| compound | space group | functional | remark | complexity factor of the holes in HSE06 | hole mass in HSE06, in the lightest direction [mₑ] | hole mass in HSE06, in the heaviest direction [mₑ] | least vertical distance from the holes' band to the next, near its edge, in HSE06 [eV] | assured complexity factor of the holes in HSE06 | assured density-of-states mass of the holes in HSE06 [mₑ] |
|---|---|---|---|---|---|---|---|---|---|
| rhombohedral HoInTe$_{2}$ (holmium indium telluride) | R-3m, rhombohedral | hybrid DFT (HSE06) | without spin-orbit coupling | 1.0 | 0.11 | 0.19 | 1.75 | 1.0 | 0.15 |